Computed values

Formula, Space group, System, experiment, Theory, Remark, Result
Bi₂CoAlO₆, Pmm2, (001) plane strained biaxially by -2.4%, -, rev-vdW-DF2, not the ground state, largest local spin magnetic moment μ_spin 2.811 Bohr magnetons; E_strain 12.67 meV per atom; average in-plane stress (σxx + σyy)/2 (tensile > 0) -6.680 GPa
NiCuAl₆, P-6m2, -, -, PBE, -, average DOS within approximately ±0.2 eV of the Fermi level 0.501 states/eV per atom
scandium orthotantalate (ScTaO₄), Cmc2₁, at a pressure of 15 GPa, -, SevenNet-l3i5 (machine-learned potential), -, volume per atom 12 Å³ per atom
zinc tin nitride (ZnSnN₂), Cm, -, -, PET-OMAD-S (machine-learned potential), -, volume per atom 14 Å³ per atom
NaCuO, F-43m, -, -, PBE, -, heat of formation -0.4 eV atom⁻¹
In₂AlP₂Sb, P3m1, -, -, PET-OMAD-S (machine-learned potential), -, volume per atom 26 Å³ per atom
HfGeSi₂O₈, P1, -, -, r2SCAN, -, volume per atom 10 Å³ per atom
BaMnS₃, P6₃/mmc, ferromagnetic (0001) planes stacked antiferromagnetically, -, PBEsol, -, computed band gap 0.2 eV
BaCo₂Bi₂O, P4/mmm, (001) plane strained biaxially by -1.5%, -, PBE, -, average DOS within approximately ±0.2 eV of the Fermi level 1.090 states/eV per atom; spin polarization P close to the Fermi level -31.90 %; largest local spin magnetic moment μ_spin 1.353 Bohr magnetons; E_strain 3.260 meV per atom; average in-plane stress (σxx + σyy)/2 (tensile > 0) -1.433 GPa
Si7C, P-43m, -, -, GFN1-xTB (tight binding), -, Poisson's ratio (Voigt–Reuss–Hill average) 0.288; Vickers hardness (empirical model) 7.889 GPa; polycrystalline longitudinal sound velocity 8.750 km/s; polycrystalline shear wave velocity 4.775 km/s; θD from the mean sound velocity 595.2 K
Ag₅As, R32, (0001) plane strained biaxially by +0.8%, -, PET-OMAD-S (machine-learned potential), -, E_strain 0.613 meV per atom; average in-plane stress (σxx + σyy)/2 (tensile > 0) 0.777 GPa
nickel(II) chromate (NiCrO₄), Pnma, -, -, PBE, doubtful: it includes the strain energy of another functional's geometry, heat of formation -1.3 eV atom⁻¹
Mg6CoNi2, P2, -, -, PBE, -, total magnetic moment per atom 0.1 μB per atom
2H-SiC, P63mc, at 10 GPa, "SiC (3C, F-43m) at ambient pressure: smallest direct gap 6.0 eV (298 K)", B3PW91, -, computed smallest valence-to-conduction band gap at the same k-point 5.672 eV
Pb3ZnTaP4, P-43m, at 8 GPa, -, PET-OMat-S (machine-learned potential), -, volume per atom 25 Å³ per atom
Au₄Ag, C2/m, +0.5% [010] uniaxial strain, -, PET-OMAD-S (machine-learned potential), -, "E_strain 0.117 meV per atom; σ (uniaxial, tension positive) 0.413 GPa"